Calculated properties

clean (111) surface of Al, reaction WF5* → WF4* + F* (further dissociation; following WF6 → WF5* + F*; the grafted W is bonded to four Al of the surface), 1.10 nm² cell / r2SCAN+rVV10 (remark: the starting surface has a lower form) / W-F distance at the transition state (a bond that the reaction breaks) 2.77 Å / lower bound on the transition state's imaginary frequency 76 cm-1